DFT (PBEsol) run on CmCl3 [P63/m, #176], shear strain of +2.4% between the [11-20] and [1-100] directions finished: mean NN distance = 2.824 Å, shortest Cm–neighbor distance in the first coordination shell = 2.818 Å, distance from curium to its farthest first-shell neighbor = 2.921 Å
hybrid DFT (HSE06) run on Mg2PbZnTe4 [Pm, #6], same cell size and shape as Mg2HgZnTe4 finished: mean NN distance = 2.709 Å, average distance from the Pb site to its 4 nearest neighbors = 3.006 Å
DFT (r2SCAN) run on TiTaNbCo [F-43m, #216], same cell size and shape as TiTaMoCo finished: mean NN distance = 2.678 Å, average distance from the Nb site to its 8 nearest neighbors = 2.678 Å
hybrid DFT (HSE06) run on wurtzite InP [P63mc], +0.75% shear strain between [0001] and [1-100] finished: mean NN distance = 2.551 Å, smallest first-neighbour distance of phosphorus = 2.550 Å, first-shell P bond distance (max.) = 2.560 Å
DFT (r2SCAN) run on Ag2CuAu3 [P3m1, #156], same cell size and shape as Ag2CuIn3 finished: mean NN distance = 2.858 Å, avg. 1NN shell distance (Au site) = 3.062 Å
DFT (r2SCAN) run on Ba5In [P4/mmm, #123], +2% strain along [100], no Poisson relaxation finished: mean NN distance = 4.006 Å, smallest first-neighbour distance of indium = 3.668 Å, first-shell In bond distance (max.) = 3.668 Å
DFT (r2SCAN) run on Cu2ZnGaTe4 [I-4, #82], +1% strain along [100], no Poisson relaxation finished: mean NN distance = 2.582 Å, smallest first-neighbour distance of zinc = 2.643 Å, first-shell Zn bond distance (max.) = 2.645 Å
DFT (PBEsol) run on PtMn [P4/mmm, #123], +2.25% strain along [100], no Poisson relaxation finished: mean NN distance = 2.695 Å, smallest first-neighbour distance of platinum = 2.695 Å, first-shell Pt bond distance (max.) = 2.804 Å
DFT (r2SCAN) run on KGaTe2 [I-42d, #122], same cell size and shape as AgGaTe2 finished: mean NN distance = 2.609 Å, average distance from the K site to its 4 nearest neighbors = 2.982 Å
hybrid DFT (HSE06) run on PbCd2ZnSe4 [Cm, #8], +1.6% biaxial strain parallel to (010), zero out-of-plane strain finished: mean NN distance = 2.616 Å, smallest first-neighbour distance of selenium = 2.487 Å, first-shell Se bond distance (max.) = 2.877 Å
r2SCAN+rVV10 run on VHf3S4Te4 [P3m1, #156] (remark: doubtful: the cell's symmetry or starting geometry may have kept it from a lower structure) finished: mean NN distance = 2.642 Å
DFT (r2SCAN) run on WTi2Ge2Si4 [C2/m, #12], same cell size and shape as WMo2Ge2Si4 finished: mean NN distance = 2.605 Å, average distance from the Ti site to its 10 nearest neighbors = 2.658 Å